Computed values

1. Ca3S2Se (P-3m1), -1.2% biaxial strain in the (10-10) plane: DFT-PBEsol E(ε) − E(0) 2.684 meV atom⁻¹, average of the two in-plane principal stresses (tension taken as positive) -1.461 GPa
2. VLiO<sub>2</sub> (P6<sub>3</sub>/mmc): DFT-PBEsol atomic volume 8.0 Å³/atom
3. ScCaBa<sub>2</sub>Sb<sub>2</sub> (P-4m2): PET-OMat-S (machine-learned potential) atomic volume 35.8 Å³/atom
4. AuRb<sub>2</sub>Cs<sub>2</sub>Br<sub>3</sub> (Cmmm): WC computed band gap 3.43 eV